r2SCAN + spin-orbit coupling run on UO10H2S2 (P2_1/c, No. 14) finished: valence-band spin splitting = 0.00 meV, k-linear spin-splitting coefficient of the valence band = 0.00 eV Å, conduction band spin-splitting energy = 0.00 meV, spin-splitting coefficient α_CB = 0.00 eV Å
r2SCAN + spin-orbit coupling run on C2H7IN6 (Pna21) finished: valence-band spin splitting = 17 meV, k-linear spin-splitting coefficient of the valence band = 0.13 eV Å, conduction band spin-splitting energy = 0.00 meV